Calculated properties

Formula & System & Functional & Remark & Smallest-magnitude principal value of the ¹¹⁵In hyperfine tensor [MHz] & Principal ¹¹⁵In hyperfine coupling constant of intermediate magnitude [MHz] & Largest-magnitude principal value of the ¹¹⁵In hyperfine tensor [MHz] \\
\hline
cubic In$_{2}$O$_{3}$ & $\mathrm{Vac_{O}}$, charge +1, spin 1/2, about C1 symmetry, nucleus: In with 5 O at 2.07 to 2.20 Å, 3.56 Å from the atom with the most spin & HSE06 & probably depends on the cell's size; the isotropic part lacks core polarization & 495 & 496 & 516 \\